Simulation summary

At the LDA+SOC level, VZr2N3 (space group #164) (remark: doubtful: it includes the strain energy of another functional's geometry) shows a formation energy of -1.86 eV per atom.